Computed values

- Sb2ScAlO6 [R3m], +1.5% shear, axes [1-100] and [0001]: r2SCAN meta-GGA theoretical smallest direct gap 3.763 eV